Calculated properties

tetragonal RhCu$_4$Zn$_5$ in P4/mmm / OFR2 / electronic density of states near the Fermi level (within about 0.2 eV) 0.276 states/eV per atom
Cu$_8$Sb, thin (110)-oriented layer, approx. thickness 11 Å, Ag instead of the outermost Cu / HSE06 / electronic density of states near the Fermi level (within about 0.2 eV) 0.290 states/eV per atom
CaNiO3 in I4/mcm, (100) surface, 7.6 Å film / PBEsol / electronic density of states near the Fermi level (within about 0.2 eV) 0.814 states/eV per atom / spin polarization near the Fermi level -37.71 % / maximum site-projected spin moment 0.186 μB
Pd4Au3Sn in I4/mmm / r²SCAN / electronic density of states near the Fermi level (within about 0.2 eV) 0.355 states/eV per atom
CrB-type YSi in Cmcm, (001) surface, 11.4 Å film / v2-sregTM / electronic density of states near the Fermi level (within about 0.2 eV) 0.517 states/eV per atom
Zr3Te in P4/mmm, (110) surface, 10.5 Å film / r²SCAN / electronic density of states near the Fermi level (within about 0.2 eV) 1.001 states/eV per atom
cubic MoPd$_{12}$(001) surface in Im-3, film 3.7 angstroms in thickness / PBEsol / electronic density of states near the Fermi level (within about 0.2 eV) 1.601 states/eV per atom
ZrNbRu2 in Fm-3m, (110) surface, 9.0 Å film / PBEsol (remark: doubtful) / electronic density of states near the Fermi level (within about 0.2 eV) 0.616 states/eV per atom
hexagonal CaYPt$_4$Sn$_2$(11-20) surface in P-6m2, film 11.3 angstroms in thickness / HISS / electronic density of states near the Fermi level (within about 0.2 eV) 0.393 states/eV per atom
tetragonal Sr$_4$Ag(001) surface in I4/m, film 8.1 angstroms in thickness / r2SCAN+D3(BJ) (remark: doubtful) / electronic density of states near the Fermi level (within about 0.2 eV) 1.003 states/eV per atom
trigonal Ba$_6$NiCu(10-10) surface in P-31c, film 13.2 angstroms in thickness / PBEsol / electronic density of states near the Fermi level (within about 0.2 eV) 0.968 states/eV per atom
eta-Ti$_3$N$_2$(11-20) surface, film 4.5 angstroms in thickness / PBEsol / electronic density of states near the Fermi level (within about 0.2 eV) 0.638 states/eV per atom